RaHAt [P4/nmm] was studied in r2SCAN+rVV10, where its electrons per atom (filled shells, H 1s) equals 1.7, its band centre from the valence band top (filled shells, H 1s) equals -1.20 eV, its electrons per atom (filled shells, At 6p) equals 5.7 and its band centre from the valence band top (filled shells, At 6p) equals -1.72 eV.
Sr2HfCl8 [C2/m] was studied in r2SCAN+rVV10 shifted to the HSE06 gap, where its refractive index at 589 nm (along b) equals 1.77, its refractive index at 589 nm (at 13° from c) equals 1.79 and its refractive index at 589 nm (at 24° from a) equals 1.82.
Within r2SCAN+rVV10, MnAl2Po4 [I-42m] is found to have a volume of 34.0 Å³ per atom.
SrPtZn [P4/nmm] was studied in r2SCAN, where its wavelength (dip in reflectance) equals 480 nm and its reflectance (dip in reflectance) equals 41 %.
Within r2SCAN+U, LiV2O3(PO4) [P21] is found to have an electrons per atom (filled shells, V 3d) of 2.9, a band centre from the valence band top (filled shells, V 3d) of -3.54 eV, an electrons per atom (filled shells, P 3p) of 1.0, a band centre from the valence band top (filled shells, P 3p) of -6.74 eV, an electrons per atom (filled shells, O 2p) of 5.0 and a band centre from the valence band top (filled shells, O 2p) of -4.06 eV.
K2RaBr6 [P-1] was studied in r2SCAN+rVV10 shifted to the HSE06 gap, where its refractive index at 589 nm (at 35° from a) equals 1.73, its refractive index at 589 nm (at 54° from c) equals 1.75 and its refractive index at 589 nm (at 53° from b) equals 2.92.
Within r2SCAN, La6CoNiAg2 [R-3] is found to have a mean Bader charge (La) of 1.04 e, a mean Bader charge (Co) of -1.50 e, a mean Bader charge (Ni) of -1.45 e and a mean Bader charge (Ag) of -1.66 e.
Hf2MnNi3 [P6_3/mmc] was studied in r2SCAN, where its electrons per atom (filled shells, Hf 5d) equals 3.2, its band centre from the Fermi level (filled shells, Hf 5d) equals -2.63 eV, its electrons per atom (filled shells, Mn 3d) equals 5.7, its band centre from the Fermi level (filled shells, Mn 3d) equals -2.69 eV, its electrons per atom (filled shells, Ni 3d) equals 8.8 and its band centre from the Fermi level (filled shells, Ni 3d) equals -2.42 eV.
Within r2SCAN+U, Cs2PuO4 [I4/mmm] is found to have an energy above hull of 0.0 meV/atom and a density of 6.64 g/cm³.
NaCuTiSeS2 [Cmcm] was studied in r2SCAN, where its field gradient Vzz (Se) equals 1.71 ×10²¹ V/m², its field gradient's asymmetry (Se) equals 0.06, its field gradient Vzz (S) equals 2.55 ×10²¹ V/m², its field gradient's asymmetry (S) equals 0.96, its quadrupole coupling size (S) equals 4.28 MHz and its highest NQR line (S) equals 2.45 MHz.
Rh9PdPt2 [P4/mmm] was studied in r2SCAN, where its states at the Fermi level per eV per atom of its element (Rh 4d) equals 1.53, its states at the Fermi level per eV per atom of its element (Pd 4d) equals 1.02 and its states at the Fermi level per eV per atom of its element (Pt 5d) equals 1.04.
CsEuVS4 [P2_1/m] was studied in r2SCAN+rVV10, where its electron mass (along b) equals 1.4 m_e, its electron mass (along a) equals 2.8 m_e and its electron mass (normal to the ab plane) equals 29 m_e.